Calculated properties

At the GFN1-xTB (tight binding) level, CoNiSi4 (P4/mmm, no. 123) (+1% strain applied along the [001] axis) (remark: without LO-TO splitting) shows a maximum zone-center phonon frequency (no LO-TO splitting) of 354 cm^-1.
According to DFT-LDA, BaCaTi2O6 (I-42m, no. 121) has a formation energy per atom of -3.52 eV atom⁻¹.
According to DFT (PBEsol), ZrHfGe2Si2 (C2, no. 5) (constrained to the ZrTiGe2Si2 lattice) has a density of states N(E) averaged over approximately EF ± 0.2 eV of 0.298 states/eV per atom.
At the r2SCAN meta-GGA level, Ti5S8 (C2/m, no. 12) (+2.4% biaxial strain parallel to (001), zero out-of-plane strain) shows a mean nearest-neighbour (NN) spacing of 2.430 Å, a distance from sulfur to the closest atom in its first coordination shell of 2.390 Å and a longest center-to-vertex distance in the S coordination polyhedron of 2.540 Å.
According to HSE06 hybrid DFT, yavapaiite-type BaMoP2O8 has a magnetic moment of 0.17 Bohr magnetons per atom.
At the DFT (PBE) level, BaCdSb2 (I4/mmm, no. 139) shows a formation energy per atom of -0.62 eV atom⁻¹.
According to DFT (PBE), AgCo (R-3m) has a density of states N(E) averaged over approximately EF ± 0.2 eV of 1.038 states/eV per atom, a mean magnitude of the group velocity on the Fermi surface of 3.461 10⁵ m/s, a spin polarisation near the Fermi level of -71.67 % and a largest on-site spin moment of 1.764 μB.
At the rigid-ion Morse (force field) level, TiSiO4 (titanium orthosilicate) (Cmmm, no. 65) ((010) in-plane biaxial strain of -0.75%) shows an E_strain of 2.218 meV/atom and a direction-averaged in-plane stress σip (positive for tension) of -5.119 GPa.
According to SevenNet-0 (machine-learned potential), TaNb3Co12 (Pmm2, no. 25) (-1.2% strain applied along the [010] axis) has an E_strain of 0.668 meV/atom and a uniaxial stress (tension positive) of -1.542 GPa.
According to DFT (PBE), BaSrHf2O6 (Pmm2, no. 25) ((100) in-plane biaxial strain of +3%) (remark: doubtful) has a longest center-to-vertex distance in the Sr coordination polyhedron of 3.295 Å.
At the DFT (PBEsol) level, ZnCdIn4Se8 (C2, no. 5) shows a formation energy per atom of -0.54 eV atom⁻¹.
According to HSEsol, Cs2SnBr6 (cesium hexabromostannate(IV)) (Fm-3m, no. 225) (constrained to the Cs2SnI6 lattice) has a computed VBM–CBM gap of 2.81 eV.
According to MACE-MPA-0 (machine-learned potential), TaNb4N5 (Amm2, no. 38) has a cell volume per atom of 10.9 A^3/atom.
According to PBE+U, Rb3Mn2ZnF9 (P63/mmc, no. 194) has a magnetic moment of 0.00 Bohr magnetons per atom.
According to DFT-LDA, Ti2MoN3 (Immm, no. 71) (remark: doubtful: it includes the strain energy of another functional's geometry) has a formation energy per atom of -1.63 eV atom⁻¹.
At the HSE06 hybrid DFT level, GaN (gallium mononitride) shows a computed minimum direct band gap of 2.954 eV. Measurements on it find a band gap of 3.39 eV (wurtzite, 298 K).